| Compound | System | Theory | Remark | Result |
|---|---|---|---|---|
| dissociative electron attachment to gas-phase RuO(OH) forming OH⁻ and RuO | - | ωB97M-V//ωB97X-D3(BJ) | not checked against measurements; a ground state's spin is unsure | minimum energy thermochemically required for the reaction at 0 K 2.16 eV |
| gaseous CF3CH2OCF2CHF2⁺ | doublet, cation of: 1,1,2,2-tetrafluoroethyl 2,2,2-trifluoroethyl ether | ωB97X-D3(BJ) | - | shortest carbon–fluorine bond length 1.288 angstrom; length of the longest C–F bond 1.358 angstrom; smallest carbon-carbon bond distance 1.529 angstrom; d_max(C–C bond) 2.090 angstrom; shortest carbon–hydrogen bond length 1.097 angstrom; length of the longest C–H bond 1.104 angstrom |
| reaction Rh(cod)(Cp)* → Rh(cyclo[CH2CH2CHCHCH2CHCHCH])(Cp)* + H* on Rh(111) precovered with 7.6 O per nm² | 1.57 nm² cell, cod: 1,5-cyclooctadiene | harmonic transition-state theory on r2SCAN+rVV10//rev-vdW-DF2 | the same calculation in rev-vdW-DF2 missed its lab check on clean surfaces' barriers; the layer rearranges into a higher form than its reference, and a lower one may exist; the search may have missed a lower arrangement of the layer; the slab's lower magnetic state isn't used; may be too fast, as any rise to the separated fragments isn't counted | lg(k_fwd/s⁻¹) at 200 °C 6.5; lg(k_fwd/s⁻¹) at 300 °C 7.8; lg(k_fwd/s⁻¹) at 400 °C 8.7 |
| reaction Ti(N(CH3)2)2(Cp)* → Ti(N(CH3)2)2* + (Cp)* on Al-terminated γ-TiAl(110) | - | harmonic transition-state theory on r2SCAN+rVV10//rev-vdW-DF2 | the same calculation in rev-vdW-DF2 missed its lab check on barriers; the energy of spin polarization is rev-vdW-DF2's; the saddle has no imaginary mode on a rigid slab; DFT didn't follow the whole path; the slab's lower magnetic state isn't used | log10 of the backward rate constant in site⁻¹ s⁻¹ at 300 °C and unit coverages 4.9 |